compound & symmetry & case & method & result \\
\hline
BaMgF2 & R-3m & - & SOGGA & average DOS within approximately ±0.2 eV of the Fermi level 0.114 states/eV per atom; G$_{H}$ 17.63 GPa; isotropic Young's modulus in the Voigt–Reuss–Hill (VRH) scheme 46.80 GPa; single-crystal elastic constant C11 69.40 GPa; single-crystal elastic constant C12 34.66 GPa; single-crystal elastic constant C13 32.43 GPa \\
intermetallic LaPtSn & P$\bar{6}$m2 & -1.2% isotropic strain within the (11$\bar{2}$0) plane & r2SCAN & average DOS within approximately ±0.2 eV of the Fermi level 0.427 states/eV per atom; mean Fermi speed 4.919 10⁵ m/s; energy relative to the unstrained structure 1.715 meV per atom; ⟨σ$_{∥}$⟩ (tension positive) -0.955 GPa \\
intermetallic CaIrSn & P4/nmm & +1.5% isotropic strain within the (001) plane & optB86b-vdW & average DOS within approximately ±0.2 eV of the Fermi level 0.522 states/eV per atom \\
Cu$_{3}$BiTe$_{4}$ (copper bismuth telluride) & C2/m & - & r²SCAN+SOC & average DOS within approximately ±0.2 eV of the Fermi level 0.397 states/eV per atom \\